1T-NbS2 [P-3m1], neutral H interstitial, under +1% of biaxial strain in the (0001) plane, 27-atom cell, Nb-rich | PET-OMAD-S (machine-learned potential) (remark: doubtful: it includes the strain energy of another functional's geometry) | defect formation energy -0.07 eV
B1 CdSe, (110) slab, 6.0 Å slab | DFT-PBEsol | near-Fermi-level density of states (DOS, window half-width ≈ 0.2 eV) 0.354 states/eV per atom